DFT results

baddeleyite (zirconium dioxide), H$_{i}$–Y$_{Zr}$ complex, charge +1, spin 1/2, about C1 symmetry, nucleus: Zr with 7 O at 2.06 to 2.31 Å, 2.13 Å from the atom with the most spin / DD-PBE0 on HSE06 geometries (remark: a lower, rearranged state exists; the isotropic part lacks core polarization) / b(⁹¹Zr) (axial hf coupling, A∥ = a + 2b) 0.34 MHz